Simulation summary

## Al3P2As [P3m1, No. 156], (11-20)-oriented surface, 3.9 Å film
PBE+D3(BJ) results
remark: doubtful: it includes the strain energy of another functional's geometry
surface energy: 0.9 J/m2

## PdNiSi2 [P21/m], (001) surface, 17.5 Å film
DFT-LDA results
remark: doubtful: it includes the strain energy of another functional's geometry
surface energy: 2.2 J/m2